Simulation summary

Formula  Symmetry  Case  Method  γ$_{surf}$ [J m-2]
V$_8$MoCr$_2$  No. 12  (401)-oriented surface  r²SCAN  2.7
orthorhombic Sr$_2$Si  No. 62  (102)-oriented surface  r²SCAN  0.7